CuAgAl (Pmmm, no. 47) by PET-OMat-S (machine-learned potential) => lowest optical phonon frequency at Γ (imaginary shown as negative) -67.13 1/cm
zinc-blende SiGe (F-43m), +0.8% biaxial strain in the (110) plane by GFN1-xTB (tight binding) => lowest optical phonon frequency at Γ (imaginary shown as negative) 322.1 1/cm
WO3 (P4/nmm, no. 129) by LDA => lowest optical phonon frequency at Γ (imaginary shown as negative) -143.9 1/cm
PdBi (P6_3/mmc, no. 194) by PET-OMat-S (machine-learned potential) => lowest optical phonon frequency at Γ (imaginary shown as negative) 74.76 1/cm
Cd2STe (P-4m2) by LAK => lowest optical phonon frequency at Γ (imaginary shown as negative) 62.69 1/cm
L12 Cu3Ag (Pm-3m, no. 221), +2% biaxial strain in the (001) plane, other dimensions held by GGA-PBEsol => lowest optical phonon frequency at Γ (imaginary shown as negative) 116.0 1/cm
LiCuS (P6_3/mmc, no. 194), +2% biaxial strain in the (0001) plane by GGA-PBE => lowest optical phonon frequency at Γ (imaginary shown as negative) 43.14 1/cm
CdZn2 (P6/mmm, no. 191) by PET-OMAD-S (machine-learned potential) => lowest optical phonon frequency at Γ (imaginary shown as negative) 42.43 1/cm